Calculated properties

* a shorted capacitor of wurtzite Al0.67Sc0.33N (0001) between Mo(110) electrodes, 8 cation planes thick, ordered alloy with zigzag chains of the rarer cation, bcc Mo strained to fit the film, abrupt single-domain model, with W in place of the metal of the electrode's first plane at its top interface, polarized away from the top interface: LDA on r²SCAN+rVV10 geometries (remark: not checked against measurements) out-of-plane electric field in the film (negative when opposite to the polarization) 2.1 MV/cm
* α-AlF3(01-12) at the pentacoordinated surface site, ligand transfer F* + SOCl2 → Cl* + SOFCl, which hands Cl to a top Al atom (originally bonded to 5 F), 1.92 nm² surface cell: RPBE//r²SCAN+rVV10 (remark: not checked against measurements; the ligand ends on another atom) overall reaction energy, separated reactants to separated products 0.43 eV, energy to desorb the gaseous product -0.51 eV